Q: What does transition-state theory on RPBE//r²SCAN+rVV10 give for the reaction O-Si(OEt)3* + H2 → O-SiH(OEt)2* + EtOH (co-reactant's ligand exchange; following O-H* + Si(OEt)4 → O-Si(OEt)3* + EtOH; the grafted Si is bonded to one O of the surface) on (101)-oriented alpha-cristobalite SiO$_{2}$ with a silanol number of 4.9 OH/nm2 (all single silanols) (1.63 nm² cell) (remark: r2SCAN+rVV10 missed its lab check on barriers)?
A: The decadic logarithm of the rate of passage over the barrier (s⁻¹ per empty site) starting from gas at 1 Torr and 100 °C is -27.2, the decadic logarithm of the rate of passage over the barrier (s⁻¹ per empty site) starting from gas at 1 Torr and 200 °C is -20.6, the decadic logarithm of the rate of passage over the barrier (s⁻¹ per empty site) starting from gas at 1 Torr and 300 °C is -16.3 and the decadic logarithm of the rate of passage over the barrier (s⁻¹ per empty site) starting from gas at 1 Torr and 400 °C is -13.3.